Computed values

formula; space group; system; functional; remark; result
PdCu2Sn4; No. 166; -; DFT (LDA); doubtful: it includes the strain energy of another functional's geometry; energy of formation -0.17 eV per atom
Ag3SnF7; No. 8; -; DFT (LDA); -; energy of formation -1.92 eV per atom
Tl4SbBi3; No. 215; keeping the In4SbBi3 lattice; HSE12s; without LO-TO splitting; top optical phonon 148 cm⁻¹
Li2RuCl6; No. 148; -; r2SCAN+D3(BJ); -; largest spin moment on one atom 1.413 μB